Computed values

We ran r2SCAN on Se3Sn4Te [Cmmm] and found that its calculated E_gap is 0.0 eV.